{"compound": "amorphous InGaZnO4 (cooled at 270 K/ps)", "system": "O atom (bonded to 1 In and 2 Ga; 2.74 Å from the defect) at interstitial H (charge -1; as H on metal; nearest metals Ga at 1.7 Å, Ga at 1.8 Å, Ga at 2.5 Å, In at 2.8 Å and Ga at 3.2 Å)", "method": "r2SCAN", "remark": "such values missed their lab check; a learned potential made the glass; usually not the lowest form at this charge; includes a lasting rearrangement of the glass", "¹⁷O C_Q [MHz]": 5.32, "quadrupolar asymmetry parameter η_Q": 0.26}